Ba₂GaNbO₆ (Fm3̄m, cubic) by r2SCAN → density 6.745 g/cm³, mean distance to the nearest neighbour 2.175 Å, lattice constant a 8.068 Å, mean distance from the Nb site to its 6 nearest neighbours 2.003 Å
Zn₂Cd₄Te₅Se (Cm, monoclinic) by r2SCAN → energy of formation -0.58 eV per atom
D022 tantalum trialuminide, +1.5% shear strain between [100] and [001] by r2SCAN (remark: without LO-TO splitting) → top optical phonon 369 cm⁻¹
ZrRu₂Si₂ (I4/mmm, tetragonal), on the lattice of ZrNi2Si2 by PBEsol → resistivity at 300 K 13.8 μΩ cm
Cu₂HgSnSTe₃ (Cm, monoclinic), at 3 GPa by HSEsol → volume 25.7 Å³ per atom
Zr₃Ni (P4/mmm, tetragonal) by PBEsol → volume 18.9 Å³ per atom
trigonal barium disilicide (P3̄m1, trigonal), +5.4% shear strain between [0001] and [1-100] by PET-MAD-S 1.6 (machine-learned potential) → lowest optical phonon at the zone centre (negative if imaginary) 110.9 cm⁻¹
titanium orthosilicate (TiSiO₄) (I4̄, tetragonal), -1% biaxial strain in the (001) plane by PBEsol → lowest optical phonon at the zone centre (negative if imaginary) -30.21 cm⁻¹
Ag2HgGeS3Te (Cm) by HSE06 → volume 25.3 Å³ per atom
TiNb₂ (I4/mmm, tetragonal) by r2SCAN → volume 17.7 Å³ per atom
Ni2In2Ge (P-3m1) by r2SCAN → resistivity times mean free path, ρλ (along c) 34.26 10⁻¹⁶ Ω m²
Rb₄GaI₅ (I4, tetragonal) by PBEsol → volume 45.7 Å³ per atom
rubidium hexachlorotellurate (Rb₂TeCl₆) (I4/m, tetragonal) by SevenNet-l3i5 (machine-learned potential) → shear modulus (Hill average) 2.52 GPa, Young's modulus (Hill average) 6.87 GPa, elastic constant C11 13.75 GPa, elastic constant C12 4.65 GPa, elastic constant C13 6.31 GPa, elastic constant C33 12.99 GPa
Ca₂SiSe₄ (Ama2, orthorhombic) by r2SCAN → density 3.848 g/cm³, mean distance to the nearest neighbour 2.458 Å, lattice constant a 9.940 Å, lattice constant b 10.30 Å, lattice constant c 7.149 Å, mean distance from Se to its nearest neighbour 2.280 Å
CaN₆ (Fddd, orthorhombic) by B3LYP+SOC → volume 13.8 Å³ per atom
NbPd2 (Immm), -1% biaxial strain in the (100) plane by LDA → theoretical band gap 0.00 eV